DFT results

With RPBE on rescaled r2SCAN geometries, we obtain for a free-standing 0.78 nm thick (001) film of tetragonal MoSi2 (space group I4/mmm, tetragonal) (6 atomic layers, both faces Si-terminated and cut 1.29 Å above the next Mo layer, with 9.7 N atoms/nm² adsorbed in an ordered layer on the top face, 300 K, current along [010]) (remark: not checked against measurements) a ballistic conductance per width of 5.21 G₀/nm, a ballistic conductance per cross-sectional area of 0.511 ×10¹⁵ S/m², a ratio to the bulk's ballistic conductance per area of 4.58 and a ratio to the bulk's conductivity (at the same constant relaxation time) of 2.52.